Calculated properties

When the AlAsSb (Sb fraction 0.3125)/InAlAs (In fraction 0.6875) heterojunction grown on InP(110) is calculated with HSE06 with spin–orbit coupling, the conduction-band offset (In0.6875Al0.3125As minus AlAs0.6875Sb0.3125) is -0.544 eV, the valence-band offset (AlAs0.6875Sb0.3125 minus In0.6875Al0.3125As) is -0.0186 eV, the theoretical band gap of AlAs0.6875Sb0.3125 is 1.59 eV and the theoretical band gap of In0.6875Al0.3125As is 1.02 eV.
When the β-(Al0.625Ga0.375)2O3/β-AlIn0.5Ga0.5O3 heterojunction grown on β-Al0.75Ga1.25O3(010) is calculated with a dielectric-dependent hybrid with spin–orbit coupling, the conduction-band offset (β-AlIn0.5Ga0.5O3 minus β-(Al0.625Ga0.375)2O3) is -1.43 eV, the theoretical band gap of β-(Al0.625Ga0.375)2O3 is 6.59 eV and the theoretical band gap of β-AlIn0.5Ga0.5O3 is 5.19 eV.
When the InAlAs (In fraction 0.875)/In0.4375Ga0.5625As0.3125Sb0.6875 heterojunction grown on InAs0.8125Sb0.1875(001) is calculated with HSE06 with spin–orbit coupling, the conduction-band offset (In0.4375Ga0.5625As0.3125Sb0.6875 minus In0.875Al0.125As) is 0.316 eV, the valence-band offset (In0.875Al0.125As minus In0.4375Ga0.5625As0.3125Sb0.6875) is -0.445 eV, the theoretical band gap of In0.875Al0.125As is 0.342 eV and the theoretical band gap of In0.4375Ga0.5625As0.3125Sb0.6875 is 0.213 eV.
We ran a dielectric-dependent hybrid with spin–orbit coupling on the K0.5Na0.5NbO3/La0.5Y0.5ScO3 heterojunction grown on LaScO3(001) (remark: this method failed a lab check: barrier for electrons) and found that its conduction-band offset (La0.5Y0.5ScO3 minus K0.5Na0.5NbO3) is 3.05 eV.
We ran a dielectric-dependent hybrid with spin–orbit coupling on the BaZr0.5Ti0.5O3/Ba0.5Ca0.5Hf0.5Ti0.5O3 heterojunction grown on Ba0.5Ca0.5Hf0.5Ti0.5O3(001) (remark: this method failed a lab check: barrier for electrons) and found that its conduction-band offset (Ba0.5Ca0.5Hf0.5Ti0.5O3 minus BaZr0.5Ti0.5O3) is 0.293 eV.
When the InGaAs (In fraction 0.25)/In0.1875Al0.3125Ga0.5As heterojunction grown on GaAs(001) is calculated with HSE06 with spin–orbit coupling, the conduction-band offset (In0.1875Al0.3125Ga0.5As minus In0.25Ga0.75As) is 0.396 eV, the valence-band offset (In0.25Ga0.75As minus In0.1875Al0.3125Ga0.5As) is 0.204 eV, the theoretical band gap of In0.25Ga0.75As is 0.950 eV and the theoretical band gap of In0.1875Al0.3125Ga0.5As is 1.55 eV.
When the AlGaAs (Al fraction 0.75)/AlGaAs (Al fraction 0.25) heterojunction grown on GaAs(001) is calculated with HSE06 with spin–orbit coupling, the conduction-band offset (Al0.25Ga0.75As minus Al0.75Ga0.25As) is -0.0474 eV, the valence-band offset (Al0.75Ga0.25As minus Al0.25Ga0.75As) is -0.290 eV, the theoretical band gap of Al0.75Ga0.25As is 1.96 eV and the theoretical band gap of Al0.25Ga0.75As is 1.62 eV.
When the PbZr0.25Ge0.75O3/SrTiO3 heterojunction grown on AgNbO3(001) is calculated with a dielectric-dependent hybrid with spin–orbit coupling (remark: this method failed a lab check: barrier for electrons), the conduction-band offset (SrTiO3 minus PbZr0.25Ge0.75O3) is -0.306 eV.
We ran HSE06 with spin–orbit coupling on the InGaP (In fraction 0.9375)/AlGaAs (Al fraction 0.1875) heterojunction grown on AlAs(110) and found that its conduction-band offset (Al0.1875Ga0.8125As minus In0.9375Ga0.0625P) is 0.213 eV, its valence-band offset (In0.9375Ga0.0625P minus Al0.1875Ga0.8125As) is -0.142 eV, its theoretical band gap of In0.9375Ga0.0625P is 1.43 eV and its theoretical band gap of Al0.1875Ga0.8125As is 1.50 eV.
When Zn0.0625Cd0.9375Se/Zn0.5625Cd0.3125Mg0.125Se on CdS(001) is calculated with HSE06 with spin–orbit coupling, the conduction-band offset (Zn0.5625Cd0.3125Mg0.125Se minus Zn0.0625Cd0.9375Se) is 0.518 eV, the valence-band offset (Zn0.0625Cd0.9375Se minus Zn0.5625Cd0.3125Mg0.125Se) is 0.150 eV, the theoretical band gap of Zn0.0625Cd0.9375Se is 1.35 eV and the theoretical band gap of Zn0.5625Cd0.3125Mg0.125Se is 2.02 eV.
We ran HSE06 with spin–orbit coupling on the In0.3125Al0.375Ga0.3125As/InAs heterojunction grown on InP(110) and found that its conduction-band offset (InAs minus In0.3125Al0.375Ga0.3125As) is -0.415 eV, its valence-band offset (In0.3125Al0.375Ga0.3125As minus InAs) is -0.322 eV, its theoretical band gap of In0.3125Al0.375Ga0.3125As is 1.11 eV and its theoretical band gap of InAs is 0.375 eV.
When the Ba0.5Pb0.5SnO3/KTaO3 heterojunction grown on BaTiO3(001) is calculated with a dielectric-dependent hybrid with spin–orbit coupling (remark: this method failed a lab check: barrier for electrons), the conduction-band offset (KTaO3 minus Ba0.5Pb0.5SnO3) is 0.335 eV.
When the SiGe (Ge fraction 0.875)/Ge heterojunction grown on Si(001) is calculated with HSE06 with spin–orbit coupling, the conduction-band offset (Ge minus Si0.125Ge0.875) is 0.0638 eV, the valence-band offset (Si0.125Ge0.875 minus Ge) is -0.143 eV, the theoretical band gap of Si0.125Ge0.875 is 0.534 eV and the theoretical band gap of Ge is 0.455 eV.
When the AlGaN (Al fraction 0.4375)/InAlN (In fraction 0.1875) heterojunction grown on GaN(0001) is calculated with HSE06 with spin–orbit coupling, the conduction-band offset (In0.1875Al0.8125N minus Al0.4375Ga0.5625N) is -0.211 eV and the theoretical band gap of Al0.4375Ga0.5625N is 4.00 eV.
When AgSbO3/Ba0.5Sr0.5TiO3 on Sr0.5Pb0.5TiO3(001) is calculated with a dielectric-dependent hybrid with spin–orbit coupling (remark: this method failed a lab check: barrier for electrons), the conduction-band offset (Ba0.5Sr0.5TiO3 minus AgSbO3) is 1.98 eV.
When the AlGaSb (Al fraction 0.875)/InAsSb (Sb fraction 0.125) heterojunction grown on AlSb(001) is calculated with HSE06 with spin–orbit coupling, the conduction-band offset (InAs0.875Sb0.125 minus Al0.875Ga0.125Sb) is -1.42 eV, the valence-band offset (Al0.875Ga0.125Sb minus InAs0.875Sb0.125) is 0.0608 eV, the theoretical band gap of Al0.875Ga0.125Sb is 1.46 eV and the theoretical band gap of InAs0.875Sb0.125 is 0.102 eV.
When ZnS0.4375Te0.5625/GaAs on GaAs(110) is calculated with HSE06 with spin–orbit coupling (remark: this method failed a lab check: barrier for electrons), the conduction-band offset (GaAs minus ZnS0.4375Te0.5625) is -0.418 eV.
We ran HSE06 with spin–orbit coupling on the ZnCdSe (Zn fraction 0.3125)/Zn0.25Cd0.4375Mg0.3125S0.6875Se0.3125 heterojunction grown on InP(001) and found that its conduction-band offset (Zn0.25Cd0.4375Mg0.3125S0.6875Se0.3125 minus Zn0.3125Cd0.6875Se) is 0.413 eV, its valence-band offset (Zn0.3125Cd0.6875Se minus Zn0.25Cd0.4375Mg0.3125S0.6875Se0.3125) is 0.507 eV, its theoretical band gap of Zn0.3125Cd0.6875Se is 1.56 eV and its theoretical band gap of Zn0.25Cd0.4375Mg0.3125S0.6875Se0.3125 is 2.48 eV.
When the InGaSb (In fraction 0.6875)/InSb heterojunction grown on In0.625Al0.375Sb(001) is calculated with HSE06 with spin–orbit coupling, the conduction-band offset (InSb minus In0.6875Ga0.3125Sb) is 0.0802 eV, the valence-band offset (In0.6875Ga0.3125Sb minus InSb) is -0.0700 eV, the theoretical band gap of In0.6875Ga0.3125Sb is 0.101 eV and the theoretical band gap of InSb is 0.111 eV.
When Si0.25Ge0.75/Si0.59375Ge0.40625 on Si0.71875Ge0.28125(001) is calculated with HSE06 with spin–orbit coupling, the conduction-band offset (Si0.59375Ge0.40625 minus Si0.25Ge0.75) is -0.135 eV, the valence-band offset (Si0.25Ge0.75 minus Si0.59375Ge0.40625) is 0.358 eV, the theoretical band gap of Si0.25Ge0.75 is 0.744 eV and the theoretical band gap of Si0.59375Ge0.40625 is 0.967 eV.
We ran HSE06 with spin–orbit coupling on GaAs0.75Sb0.25/Al0.75Ga0.25As0.4375Sb0.5625 on AlAs0.5Sb0.5(001) and found that its conduction-band offset (Al0.75Ga0.25As0.4375Sb0.5625 minus GaAs0.75Sb0.25) is 0.739 eV, its valence-band offset (GaAs0.75Sb0.25 minus Al0.75Ga0.25As0.4375Sb0.5625) is 0.245 eV, its theoretical band gap of GaAs0.75Sb0.25 is 0.527 eV and its theoretical band gap of Al0.75Ga0.25As0.4375Sb0.5625 is 1.51 eV.
We ran HSE06 with spin–orbit coupling on the In0.1875Al0.5625Ga0.25N/AlGaN (Al fraction 0.1875) heterojunction grown on GaN(0001) and found that its conduction-band offset (Al0.1875Ga0.8125N minus In0.1875Al0.5625Ga0.25N) is 0.0921 eV, its theoretical band gap of In0.1875Al0.5625Ga0.25N is 3.52 eV and its theoretical band gap of Al0.1875Ga0.8125N is 3.57 eV.
When the HgMgS (Hg fraction 0.5)/HgCdS (Hg fraction 0.375) heterojunction grown on GaAs(001) is calculated with HSE06 with spin–orbit coupling, the conduction-band offset (Hg0.375Cd0.625S minus Hg0.5Mg0.5S) is -0.424 eV, the valence-band offset (Hg0.5Mg0.5S minus Hg0.375Cd0.625S) is -0.291 eV, the theoretical band gap of Hg0.5Mg0.5S is 2.01 eV and the theoretical band gap of Hg0.375Cd0.625S is 1.29 eV.
When the interface of AlAs with GaAs is measured, the valence band offset is 0.45 eV (GaAs's edge is the higher, summary of experimental conduction and valence offset data). When the interface of GaAs with AlAs is measured, the conduction band offset is 0.29 eV (AlAs's edge is the higher, 300 K). When the AlAs/GaAs heterojunction grown on Al0.3125Ga0.6875As(001) is calculated with HSE06 with spin–orbit coupling, the conduction-band offset (GaAs minus AlAs) is -0.0935 eV, the valence-band offset (AlAs minus GaAs) is -0.593 eV, the theoretical band gap of AlAs is 1.98 eV and the theoretical band gap of GaAs is 1.29 eV.